{"compound": "amorphous InGaZnO4 of low density (5.53 g/cm³)", "system": "O atom (bonded to 1 In and 3 Zn at 1.92 to 2.15 Å), defect-free, quenched sample 7", "method": "LAK on r2SCAN geometries", "remark": "such values missed their lab check; a learned potential made the glass", "¹⁷O quadrupolar coupling constant C_Q [MHz]": -1.85}